Simulation summary

Formula  Space group  Case  Theory  Remark  Result
Cd2ZnSeTe2  Imm2  +1% biaxial strain in the (100) plane  GLLB-SC  -  direction-averaged hole mass m$_{h}$ (harmonic mean) 0.193 m0
ordered Sn$_{0.5}$Si$_{0.5}$C  P3m1  -1.2% (0001) biaxial strain  PBE  -  direction-averaged hole mass m$_{h}$ (harmonic mean) 0.471 m0; strain energy 5.378 meV atom⁻¹; mean in-plane stress σ$_{∥}$ (positive = tensile) -5.048 GPa
LuHf2NbO8  Cmm2  -  PBE  -  direction-averaged hole mass m$_{h}$ (harmonic mean) 2.453 m0
calcium strontium titanium oxide CaSrTi$_{2}$O$_{6}$  P4mm  -3% (001) biaxial strain  PBE  -  direction-averaged hole mass m$_{h}$ (harmonic mean) 1.488 m0; mean in-plane stress σ$_{∥}$ (positive = tensile) -2.072 GPa
ordered Ge$_{1.5}$Si$_{1.5}$N$_{4}$  Pm  -0.8% (010) biaxial strain  r2SCAN  -  direction-averaged hole mass m$_{h}$ (harmonic mean) 1.211 m0
InGaP2  Cm  -  PBEsol  -  direction-averaged hole mass m$_{h}$ (harmonic mean) 0.175 m0
Pb2SSe  P-4m2  -  LDA  doubtful: the gap is so narrow that the bands may be inverted  direction-averaged hole mass m$_{h}$ (harmonic mean) 0.548 m0
Ba2InNbO6  P4/mmm  -0.5% biaxial strain in the (001) plane  vdW-DF2  doubtful: the gap is so narrow that the bands may be inverted  direction-averaged hole mass m$_{h}$ (harmonic mean) 0.661 m0